Simulation summary

intermetallic Ba2Mg16Zn (#160) by DFT (r2SCAN) → states at the Fermi level per eV per atom of its element (Ba 5d) 1.29, states at the Fermi level per eV per atom of its element (Zn 3d) 0.003